Nb3Co2NiSi3 (P3m1) by PET-OMat-S (machine-learned potential) -> arithmetic mean of the Voigt and Reuss shear moduli 60.16 GPa, aggregate Young's modulus Y (VRH) 160.8 GPa, C11 256.0 GPa, C12 104.3 GPa, C13 124.7 GPa, C33 259.9 GPa
InGa₅N₆ (P3m1) by r²SCAN -> average volume per atom 12.3 A^3/atom